DFT results

At the r2SCAN ΔSCF on r2SCAN+rVV10 geometries level, a surface Hf atom (bonded to 5 O, and to O of the adsorbate; 0.9 Å below the adsorbate-free surface's top heavy atom; one of 2 alike) beside reacted H2O (split into OH (on Hf) and H (on O)) on bare monoclinic HfO2(001) (coverage 0.95 per nm²) (remark: its lab check passed, but had no case like this; the surface is metastable, as it has a lower form; other products may be lower; less sure for a transition metal in a compound) shows a ΔEB(Hf 4f7/2) relative to the substrate line of -0.09 eV, a Hf 4f7/2 initial-state shift vs. the substrate line of -0.29 eV and a relaxation contribution to the Hf 4f7/2 chemical shift with respect to the substrate peak of 0.20 eV.